Simulation summary

We ran PBEsol on the (100) surface of Sr4Bi2O (I4/mmm) (5.1 Å film) and found that its calculated smallest direct gap is 1.054 eV.
When Zn3BeS3Se (R3m) is calculated with LDA, the calculated smallest direct gap is 2.049 eV.
When the Al4GaP5(11-20) surface (R3m) (d_slab = 5.8 Å) is calculated with HSE06, the calculated smallest direct gap is 1.175 eV.
When a two-dimensional crystal of HfSSe (P21/m) (layer count 1) is calculated with r²SCAN+D3(BJ), the calculated smallest direct gap is 1.258 eV.